Computed values

Task: estimate the r2SCAN-D4//ωB97X-D3(BJ) result for the gas-phase dissociative ionization e⁻ + GeMe3(OH) → GeMe2(OH) + CH3⁺ + 2 e⁻ (remark: not checked against measurements).
Answer: thermochemical threshold energy at 0 K 13.27 eV

Task: estimate the PBEsol on r2SCAN geometries result for Cd on Ir's site at the top of the slip by 1/6[11-2] on (111) in Ir (Fm-3m) (remark: not checked against measurements).
Answer: segregation energy (on the site nearest the fault plane, negative if bound) -0.327 eV

Q: What does transition-state theory on HSE06-D3(BJ)//r2SCAN+rVV10 give for the reaction SiPh(OMe)3 → SiPh(OMe)2* + OMe* (SiPh(OMe)3 = trimethoxy(phenyl)silane) on amorphous Al2O3 with 7.2 OH/nm² (2.22 nm² supercell, gas pressure 10 Pa) (remark: r2SCAN+rVV10 missed its lab check on sticking probabilities; a product has no bond to the surface, and might desorb; one patch of a glass that a learned potential made; the product can fall back, so it assumes a further step that takes 1 s; the slab has a lower form; with estimated vibrations)?
A: The log10 of the net rate per site in s⁻¹, ignoring competing reactions (150 °C) is -5.6, the log10 of the net rate per site in s⁻¹, ignoring competing reactions (250 °C) is -6.1, the log10 of the net rate per site in s⁻¹, ignoring competing reactions (350 °C) is -7.8 and the log10 of the net rate per site in s⁻¹, ignoring competing reactions (450 °C) is -9.0.

Task: estimate the ωB97M-V/SMD//B3LYP-D4 with no outer waters result for [Ta(C2H6O7P2)(OH)3(H2O)](aq) (octahedral, singlet, ligand bound by 2 phosphoryl O, protonated at alcohol O and phosphoryl O ×2; ligand, in any protonation state: 1-hydroxyethane-1,1-diphosphonate).
Answer: HOMO energy -10.234 eV, LUMO energy (may be a diffuse state) 0.591 eV, continuum solvation energy -233.3 kJ/mol and dipole moment 18.82 D

Task: estimate the r²SCAN result for an O atom (bonded to 2 In, 1 Ga and 1 Zn; 3.17 Å from the defect) at interstitial H (charge +1; as a hydroxyl; nearest metals Zn at 2.4 Å, In at 2.7 Å, Zn at 2.9 Å, Ga at 3.0 Å and Zn at 3.0 Å) in amorphous InGaZnO4 (cooled at 3 K/ps) (remark: such values missed their lab check; a learned potential made the glass; includes a lasting rearrangement of the glass).
Answer: quadrupole coupling C_Q of ¹⁷O 4.15 MHz and field-gradient asymmetry η 0.14

Q: What does r²SCAN give for boron-doped SiGe (F-43m) with a dopant concentration of 8.7×10²⁰ atoms/cm³ (3.7% of the germanium replaced) (ordered alloy, neutral dopants in a periodic supercell, undoped r2SCAN lattice parameters) (remark: not checked against measurements)?
A: The change from spin-orbit coupling in the Fermi level's depth in the band (undoped host with as many holes in rigid bands) is 0.055 eV.

Task: estimate the LAK + Landauer transport result for the phosphorus impurity in the Σ = 5 (001) twist grain boundary of bcc molybdenum (dopant on Mo site, 1.01 dopant atoms/nm²) (remark: the same calculation in r2SCAN missed its lab check on pure metals' clean boundaries; may not be converged).
Answer: specific resistance added to the clean boundary's 0.020 fΩ m², specific resistance 1.21 fΩ m², mean electron reflection probability 59.1 % and Landauer conductance per area 0.4894 ×10¹⁵ S/m²

Q: What does scalar-relativistic Hartree-Fock give for a free pair of neutral hydrogen and yttrium atoms (lowest-energy state found, with respect to the isolated atoms) (remark: not checked against measurements)?
A: The interaction energy (0.05 Å apart) is 7494.0 eV, the interaction energy (0.07 Å apart) is 4696.3 eV, the interaction energy (0.1 Å apart) is 2757.9 eV, the interaction energy (0.125 Å apart) is 1921.1 eV, the interaction energy (0.15 Å apart) is 1397.1 eV and the interaction energy (0.2 Å apart) is 809.3 eV.